Computed values

When Sc11Ru4 (No. 225) is calculated with r2SCAN meta-GGA, the formation energy from the elements is -0.41 eV per atom. We ran revTPSS on CaAg4Al (No. 65) and found that its formation energy from the elements is -0.20 eV per atom. We ran HSE06 hybrid DFT on Na2InAlTe4 (I-42m) and found that its formation energy from the elements is -0.76 eV per atom. We ran r2SCAN+rVV10 on TaNb4Sb2 (No. 139) and found that its formation energy from the elements is -0.14 eV per atom. We ran r2SCAN meta-GGA on Ti2IrGa3 (No. 194) and found that its formation energy from the elements is -0.60 eV per atom. We ran r2SCAN meta-GGA on CaScPt2 (P4/mmm) and found that its formation energy from the elements is -1.16 eV per atom. When TiWB2 (No. 38) is calculated with r2SCAN meta-GGA, the formation energy from the elements is -0.82 eV per atom. We ran HSE06 hybrid DFT on LiSi2N3 (No. 36) and found that its formation energy from the elements is -1.23 eV per atom. When InAs2Se6 (No. 15) is calculated with r2SCAN+rVV10, the formation energy from the elements is -0.15 eV per atom. We ran r2SCAN meta-GGA on Y4Ir3Ge (No. 25) and found that its formation energy from the elements is -0.88 eV per atom. We ran r2SCAN meta-GGA on AgCd2AlS4 (No. 82) and found that its formation energy from the elements is -0.85 eV per atom. We ran r2SCAN meta-GGA on Bi2FeO6 (No. 136) and found that its formation energy from the elements is -1.13 eV per atom. When CaNdAlO4 (No. 63) is calculated with r2SCAN+rVV10, the formation energy from the elements is -3.54 eV per atom. We ran r2SCAN meta-GGA on RbAlO2 (Fd-3m) and found that its formation energy from the elements is -2.77 eV per atom. When Sc4HfN5 (Immm) is calculated with r2SCAN meta-GGA, the formation energy from the elements is -2.19 eV per atom. When Ba2CdS3 (No. 62) is calculated with r2SCAN meta-GGA, the formation energy from the elements is -1.91 eV per atom.